Within RPBE//r²SCAN+rVV10, the etch step (*Si)SiF3 + F2(g) → *SiF + SiF4(g) (F2 breaking the last Si-Si back bond; once the site has reacted with 2 F2) on F-terminated Si(111) with one F per top-layer Si atom (1.15 nm² cell) (remark: not checked against measurements; an adsorbed atom starts beneath the surface) is found to have a ΔE_ads before reaction (negative if bound) of 0.10 eV and a lowest reaction energy found among the sites, separated reactants to separated products of -8.19 eV. The reaction Ru(dmbd)(CO)3 → Ru(dmbd)(CO)2* + CO (neutral ligand's displacement; dmbd = 2,3-dimethylbutadiene) on β-Si₃N₄ (0001) surface with NH₂ and NH densities of 6.0 and 6.0 nm⁻², respectively (1.50 nm² cell) was studied in HSE06-D3(BJ)//r²SCAN+rVV10 (remark: not checked against measurements), where its adsorption energy of the reactant before it reacts (negative values mean binding) equals -0.62 eV, its ΔE_rxn from the separated reactants to the separated products equals 0.33 eV, its reaction energy to the adsorbed product state, referenced to the separated reactants, before desorption equals 0.19 eV and its energy cost of desorbing the gaseous product from the surface equals 0.14 eV. Within RPBE//r²SCAN+rVV10, the etch step SF6(g) → 3 F (each on 1 Re) + SF3 (near the surface, with no covalent bond to it), where the SF3 is held as a cation (SF6 breaking its S-F bond) on clean (0001) surface of rhenium (1.05 nm² cell) (remark: not checked against measurements) is found to have a ΔE_ads before reaction (negative if bound) of 0.22 eV and a reaction energy referenced to the separated reactants of -2.15 eV. Within HSE06-D3(BJ)//r²SCAN+rVV10, the reaction SiCl3CH3(g) → SiCl2CH3* + Cl* (dissociative adsorption; SiCl2CH3 goes to the C atom and Cl to the Si atom) at an atom of a step's edge and a top atom bonded to it (bare C and bare Si) on H-covered 4H-SiC(0001) with bilayer steps, apart from the reacting sites (2.62 nm² cell) (remark: not checked against measurements) is found to have an adsorption energy of the reactant before it reacts (negative values mean binding) of -0.91 eV and an energy of reaction, from isolated reactants to product of -2.32 eV. The reaction In-O-H* + HfCl4 → In-O-HfCl3* + HCl (next cycle's ligand exchange; following O-H* + InMe3 → O-InMe2* + CH4 and then O-InMe2* + H2O → O-InMe(OH)* + CH4 and then O-InMe(OH)* + H2O → O-In(OH)2* + CH4; the grafted In is bonded to one O and one OH of the surface) on α-cristobalite SiO₂(101) terminated by 4.9 non-geminal single silanol groups per nm² (1.63 nm² cell) was studied in RPBE//r²SCAN+rVV10 (remark: not checked against measurements), where its adsorption energy of the reactant before it reacts (negative values mean binding) equals -0.69 eV, its ΔE_rxn from the separated reactants to the separated products equals 0.21 eV, its overall reaction energy at the best site found, separated reactants to separated products equals 0.23 eV, its reaction energy to the adsorbed product state, referenced to the separated reactants, before desorption equals 0.43 eV and its energy cost of desorbing the gaseous product from the surface equals -0.22 eV. Within r²SCAN+rVV10, the reaction SiH4(g) → SiH3* + H* (dissociative adsorption; SiH3 goes to the N atom and H to the Ga atom) at two bonded surface atoms (bare Ga and bare N) on bare GaN(10-10) surface (1.32 nm² cell) (remark: not checked against measurements) is found to have an adsorption energy of the reactant before it reacts (negative values mean binding) of -0.49 eV and an energy of reaction, from isolated reactants to product of -2.53 eV. Within rev-vdW-DF2//r²SCAN+rVV10, the reaction AsH3(g) → AsH2* + H* (dissociative adsorption) at the two atoms of one dimer (bare Si and bare Si) on bare Si(001)-2×1 surface with one Ge atom buried just below the reaction site (2.36 nm² cell) (remark: not checked against measurements) is found to have an adsorption energy of the reactant before it reacts (negative values mean binding) of -0.88 eV and an energy of reaction, from isolated reactants to product of -2.29 eV. Within r²SCAN+rVV10, the ligand transfer F* + HBr → Br* + HF, which hands Br to a top Al atom (originally bonded to 3 O and 3 F) on fluorinated α-Al2O3(0001), with 15.3 F per nm² (1.37 nm² cell) (remark: not checked against measurements) is found to have a ΔE_ads before reaction (negative if bound) of -0.15 eV, a ΔE_rxn (separated reactants → separated products) of 1.44 eV, a reaction energy to the adsorbed products, referenced to the separated reactants, excluding desorption of 1.30 eV and a desorption energy of the gaseous reaction product of 0.15 eV. Within RPBE//r²SCAN+rVV10, the reaction SiH3CH3(g) → SiH2CH3* + H* (dissociative adsorption; SiH2CH3 goes to the As atom and H to the Si atom) at the two atoms of one dimer (bare Si and bare As) on clean Si(001)-(2×1) (2.36 nm² cell) (remark: not checked against measurements) is found to have an adsorption energy of the reactant before it reacts (negative values mean binding) of -0.04 eV and an energy of reaction, from isolated reactants to product of -0.71 eV. The reaction SiHCl3(g) → SiHCl2* + Cl* (dissociative adsorption) at the two atoms of one dimer (bare Si and bare Si) on otherwise H-covered Si0.25Ge0.75(001)-2×1, strained to the lattice of Si (−3.0%) (2.36 nm² cell) was studied in RPBE//r²SCAN+rVV10 (remark: not checked against measurements; one random arrangement of the alloy), where its adsorption energy of the reactant before it reacts (negative values mean binding) equals 0.33 eV and its energy of reaction, from isolated reactants to product equals -1.48 eV. Within r²SCAN+rVV10, the reaction O-H* + MoF6 → O-MoF5* + HF (first ligand exchange) on hydroxylated monoclinic HfO₂(-111) with 2.3 terminal and 2.3 bridging OH/nm² (1.31 nm² cell) (remark: not checked against measurements; other bonds change too) is found to have an adsorption energy of the reactant before it reacts (negative values mean binding) of -2.90 eV, a ΔE_rxn from the separated reactants to the separated products of -2.73 eV and a reaction energy to the adsorbed product state, referenced to the separated reactants, before desorption of -2.51 eV. The reaction SiH2Cl2(g) → SiH2Cl* + Cl* (dissociative adsorption) at the two atoms of one dimer (bare Si and bare Si) on Si(001)-(2×1):H with one Sb atom immediately below the reaction site, which is itself not part of the H coverage (2.36 nm² cell) was studied in RPBE//r²SCAN+rVV10 (remark: not checked against measurements), where its adsorption energy of the reactant before it reacts (negative values mean binding) equals 0.25 eV and its energy of reaction, from isolated reactants to product equals -0.76 eV. Within r²SCAN+rVV10, the reaction Ga(C2H5)3(g) + H* → Ga(C2H5)2* + C2H6(g) (exchange with a surface group; the molecule's C atom bonds to the surface group's H atom, and the rest of the molecule stays on the surface) at a surface P atom on H:InP(001)-2×2 (one H on each dimer, 1.39 nm² cell) (remark: not checked against measurements) is found to have an adsorption energy of the reactant before it reacts (negative values mean binding) of -1.27 eV, a ΔE_rxn from the separated reactants to the separated products of -1.64 eV and a reaction energy to the adsorbed product state, referenced to the separated reactants, before desorption of -1.50 eV. Within HSE06-D3(BJ)//r²SCAN+rVV10 with a CCSD(T) cluster correction, the etch step (*Ge)(*GeH)2GeH + H2(g) → (*Ge)(*GeH)GeH2 + *GeH2 (H2 breaking the Ge-Ge chain bond) on Ge(110) surface with each topmost Ge atom bonded to one H atom (1.36 nm² cell) (remark: not checked against measurements) is found to have a ΔE_ads prior to reaction (< 0 when bound) of -0.04 eV and a ΔE_rxn from isolated reactants to product of 0.91 eV. The ligand transfer F* + AlH(CH3)2 → H* + AlF(CH3)2, which hands H to a top Ga atom (originally bonded to 3 F and 2 O) on fluorinated β-Ga2O3(010), with 11.6 F per nm² (1.37 nm² cell) was studied in RPBE//r²SCAN+rVV10 (remark: not checked against measurements; the surface is metastable, as it has a lower form), where its ΔE_ads before reaction (negative if bound) equals -1.55 eV, its ΔE_rxn (separated reactants → separated products) equals -1.62 eV, its reaction energy to the adsorbed products, referenced to the separated reactants, excluding desorption equals -1.07 eV and its desorption energy of the gaseous reaction product equals -0.55 eV. The etch step HBr(g) → Br (on 1 Mo) + H (on 2 Mo) (HBr splitting its H-Br bond, starting over Mo and S) on monolayer MoS2, with one top S in 16 missing (1.40 nm² cell) was studied in RPBE//r²SCAN+rVV10 (remark: not checked against measurements), where its ΔE_ads before reaction (negative if bound) equals 0.13 eV and its reaction energy referenced to the separated reactants equals 0.65 eV. The reaction SiMe3(NMe2) → SiMe3* + NMe2* (dissociative adsorption) on bare bixbyite In2O3(111) (1.78 nm² cell) was studied in r²SCAN+rVV10 (remark: not checked against measurements), where its adsorption energy of the reactant before it reacts (negative values mean binding) equals -1.43 eV, its energy of reaction, from isolated reactants to product equals -2.15 eV and its reaction energy relative to the separated reactants, product at the best site found equals -2.34 eV. The reaction O-H* + Si(OEt)4 → O-Si(OEt)3* + EtOH (first ligand exchange) on a-InGaZnO₄ surface, OH coverage 6.9 nm⁻² (1.16 nm² cell) was studied in r²SCAN+rVV10 (remark: not checked against measurements; a more strongly bound state lies off this path; one patch of a glass that a learned potential made), where its adsorption energy of the reactant before it reacts (negative values mean binding) equals -1.29 eV. The reaction O-H* + Zr(NMe2)4 → O-Zr(NMe2)3* + HNMe2 (first ligand exchange) on m-ZrO₂(-111) surface hydroxylated with 4.5 bridge-bonded OH per nm² (1.33 nm² cell) was studied in RPBE//r²SCAN+rVV10 (remark: not checked against measurements), where its adsorption energy of the reactant before it reacts (negative values mean binding) equals 0.74 eV, its ΔE_rxn from the separated reactants to the separated products equals -0.17 eV, its overall reaction energy at the best site found, separated reactants to separated products equals -0.88 eV, its reaction energy to the adsorbed product state, referenced to the separated reactants, before desorption equals 0.40 eV and its energy cost of desorbing the gaseous product from the surface equals -0.57 eV.